Simulation summary

[HSE06//r²SCAN+rVV10] surface obtained by adsorbing 3.4 HCl per nm² on the bare (101) face of anatase TiO2, reaction HCl(g) → HCl(surface, split or whole), cell area 1.16 nm² (remark: not checked against measurements): mean reaction energy (from zero up to this coverage) = -0.94 eV, mean reaction energy (from 2.6 per nm² up to this coverage) = -0.96 eV
[LAK on r²SCAN geometries] InGaZnO4 quenched into the amorphous state at 270 K ps⁻¹, Zn atom (bonded to 4 O at 1.89 to 2.16 Å), quenched sample no. 4, free of defects (remark: such values missed their lab check; a learned potential made the glass): quadrupole coupling C_Q of ⁶⁷Zn = 40.2 MHz
[PBE0-D3(BJ)//ωB97X-D3(BJ)] gas-phase reaction Si(CH3)2(N(CH3)2)2 + Si(OH)(NH2)3 → Si(CH3)2(N(CH3)2)(OSi(NH2)3) + HN(CH3)2, second reactant: a molecular model of a silanol on nitride; surface modeled: silicon nitride (remark: not checked against measurements; part of the path wasn't followed, so the barrier may be higher): activation enthalpy at 298 K (from separated reactants, singlet path) = 53.6 kJ/mol
[rev-vdW-DF2//r²SCAN+rVV10] HF adsorbed on α-quartz SiO2(10-10) with 7.6 vicinal silanols per nm², adsorbed as the whole molecule, 0.76 per square nanometre (remark: the same calculation in r2SCAN+rVV10 missed its lab check): adsorption energy (negative if bound) = -0.62 eV
[one-shot HSE06 on r²SCAN+rVV10 orbitals and geometries] free-standing (001) slab of polar orthorhombic (Pca21) ZrO2 with 12 cation layers, polarization along c, per 27 Å² cell: 2 H2O on each side, 1 H⁺ removed from the positive side and added to the negative side (remark: not checked against measurements): surface energy (mean of both faces, relative to the crystal and free H2O at 0 K) = -0.09 J/m2, energy relative to the bulk monoclinic (P21/c) phase and free H2O at 0 K = 50.3 meV per cation, energy of the crystal that it was cut from relative to the bulk monoclinic (P21/c) phase = 62.4 meV per cation
[r²SCAN-D4/SMD//B3LYP-D4] the aqueous cleavage of the In-N bond of In(OH)F(H2O)-NHIn(OH)2(H2O) (a cluster model of InN) by HF, 3 further explicit waters, etchant at 1 mol/L, a path on which the metal first binds the new group (remark: this method missed its lab check; the metal has fewer neighbors than in many solids, so may react far more easily than its film; the metal may hold too few waters; ωB97M-V's barriers on metals are below measured ones; forms with a further bridge, which can be much lower, were left out): Gibbs energy barrier at 25 °C (largest rise from the reactants or any minimum reached first) = 52.4 kJ/mol, log10 of the Eyring rate per bond in s⁻¹ (25 °C, 1 mol/L of etchant) = 3.6
[rev-vdW-DF2 on r²SCAN+rVV10 geometries] amorphous Ta2O5, one Ar atom, at one cell's lowest site, centred 2.51 Å from the nearest atom of the undisturbed glass, closest contact Ar to O 2.74 Å (remark: not checked against measurements; a learned potential made the glass): solution energy (from the free gas, negative if bound) = 0.39 eV
[ωB97M-V/SMD//B3LYP-D4] breaking of the silicon-silicon bond in Si(SiH3)2(OH)-SiH3 (a molecular model of silicon) by HF under aqueous conditions, 1 M etchant, 6 more waters treated explicitly, associative channel (remark: this method missed its lab check): Gibbs energy barrier at 25 °C (largest rise from the reactants or any minimum reached first) = 93.4 kJ/mol, log10 of the Eyring rate per bond in s⁻¹ (25 °C, 1 mol/L of etchant) = -3.6, log10 of the second-order Eyring rate constant per bond in L mol⁻¹ s⁻¹ (25 °C, dilute limit) = -3.6